Computed values

## Zr2Ta3Ir (space group P63/mmc), (10-10) surface, 4.8 Å film
PBEsol results
surface energy per unit area: 2.6 J/m²

## scandium monoarsenide, (001) thin film, around 14 Å in thickness
WC results
DOS within ~0.2 eV of E_F: 0.135 states/eV per atom

## CuAl2-type Ta₂Ni, (100) facet, 6.2 Å thick layer
mBEEF results
DOS within ~0.2 eV of E_F: 1.115 states/eV per atom

## Zr₃ZnIn₂ (space group P4/mmm), (110) facet, 4.4 Å thick layer
HISS results
electron work function: 3.9 eV

## aluminium, (0001) thin film, around 14 Å in thickness
r2SCAN results
calculated E_gap: 0.0 eV

## δ-Pd₂Al₃, (112̄0) facet, 8.4 Å thick layer
EAM (force field) results
surface energy per unit area: 1.0 J/m²

## TiRh2Ni (space group P4/mmm), neutral Ni-on-Rh antisite, 32-atom cell, from the pure elements
r2SCAN results
formation enthalpy: 0.4 eV

## Mg₄Sn₃Ge₃O₁₆ (space group P3m1)
r2SCAN results
calculated largest energy gap near the Fermi level: 3.063 eV
calculated energy gap between occupied and unoccupied states: 3.063 eV

## Pd₇Al₃ (space group C2/m), (110) facet, 3.9 Å thick layer
r2SCAN results
electron work function: 4.7 eV

## alpha-PbBiVO₅, neutral Bi vacancy, supercell size: 32 atoms
PBEsol results
net spin magnetisation per cell: 1 μB
maximum local spin moment: 0.203 μB

## Pd₅Sn₇ (space group I4mm)
MS1 results
DOS within ~0.4 eV of E_F: 0.361 states/eV per atom

## HfAu₅ (space group Cmmm), (010) facet, 12.0 Å thick layer
r2SCAN+SOC results
calculated E_gap: 0.0 eV

## CuIn₅ (space group I4/mcm)
PBEsol results
minimum optical phonon frequency ω_min at the Γ point (imaginary modes negative): 36.68 cm-1

## Ca2WO5 (space group C2)
MACE-MPA-0 (machine-learned potential) results
VRH shear modulus G: 25.94 GPa
Hill-averaged Young's modulus: 70.22 GPa
ν_VRH: 0.353
longitudinal sound velocity v_l (polycrystalline): 4.990 km s⁻¹
transverse elastic wave velocity in the polycrystal: 2.375 km s⁻¹
Θ_D (elastic): 318.8 K

## In2AlGa3Te5Se (space group Cm)
MS-B86bl results
remark: doubtful: it includes the strain energy of another functional's geometry
excess enthalpy over a mechanical mixture of Cm In₂Ga₄Te₅Se and Cm In₂Al₄Te₅Se: 3.158 meV/atom

## ordered V₆Mo₀.₅W₀.₅ (space group P1̄)
r2SCAN results
V/N: 14 Å3/atom

## Ni₂In₃Sn (space group Pn3̄m)
SevenNet-l3i5 (machine-learned potential) results
VRH shear modulus G: 23.28 GPa
Hill-averaged Young's modulus: 63.54 GPa
highest Gamma-point phonon wavenumber of the calculated cell: 154.9 cm-1
excess enthalpy over a mechanical mixture of Fm3̄m NiSn₂ and Fm3̄m NiIn₂: -36.02 meV/atom
ν_VRH: 0.365
longitudinal sound velocity v_l (polycrystalline): 3.703 km s⁻¹

## CaLaFeSnO₆ (space group Pc), Cl dopant on an O site (site 6 of 6), site fraction 1/24
HSE06 results
remark: not the ground state
calculated energy gap between occupied and unoccupied states: 1.495 eV
net spin magnetisation per cell: 19 μB
maximum local spin moment: 4.183 μB

## Be₂MgZnGe₄N₈ (space group Pm)
PBE0 results
remark: doubtful: it includes the strain energy of another functional's geometry
excess enthalpy over a mechanical mixture of Ama2 BeZnGe₂N₄ and Ama2 BeMgGe₂N₄: 0.095 meV/atom

## Au₃Cu₂ (space group I4/mmm)
BEEF-vdW results
DOS within ~0.2 eV of E_F: 0.294 states/eV per atom

## Hf4NbS10 (space group C2/m)
HSE06+D3(BJ) results
DOS within ~0.4 eV of E_F: 0.183 states/eV per atom

## RbKZn₂P₂ (space group P3̄m1)
MACE-MPA-0+D3(BJ) (machine-learned potential) results
VRH shear modulus G: 23.36 GPa
Hill-averaged Young's modulus: 58.18 GPa
C11: 108.1 GPa
C12: 44.01 GPa
C13: 13.76 GPa
C33: 39.36 GPa

## Sr₂ZnSbP (space group Ima2)
BEEF-vdW results
calculated E_gap: 0.5 eV

## LaNbO4 (space group I41/a), (101) surface, 14.6 Å film
HSE06 results
mean nearest-neighbour (NN) spacing: 1.942 Å
vertical distance between the film's topmost and bottommost nuclei: 13.66 Å
smallest interatomic separation: 1.803 Å

## Ag₂HgSiSe₂Te₂ (space group Aem2)
r2SCAN results
V/N: 29 Å3/atom

## Hg2ZnSTe2 (space group I-4m2)
Stillinger-Weber (force field) results
C44: 21.36 GPa
ν_VRH: 0.348
longitudinal sound velocity v_l (polycrystalline): 3.197 km s⁻¹
transverse elastic wave velocity in the polycrystal: 1.545 km s⁻¹
Θ_D (elastic): 168.6 K

## hexagonal LiO (space group P63/mmc)
r2SCAN results
electron effective mass: 0.93 m₀

## A15 Mo3Si (space group Pm-3n), Nb substituting for Si, 25% Nb
HISS results
DOS within ~0.4 eV of E_F: 0.399 states/eV per atom

## Ta₂Te₃, freestanding sheet
HSE06 results
remark: doubtful
DOS within ~0.4 eV of E_F: 0.218 states/eV per atom

## Ni₂H (space group P3̄m1), (101̄0) facet, 10.9 Å thick layer
r2SCAN+rVV10 results
magnetization M: 0.3 Bohr magnetons per atom

## SrPtIn (space group P2₁3), (001) facet, 7.0 Å thick layer
PET-OMat-S (machine-learned potential) results
surface energy per unit area: 0.6 J/m²

## FeCoAl₂ (space group Fm3̄m), (110) facet, 6.0 Å thick layer
PBEsol results
electron work function: 4.8 eV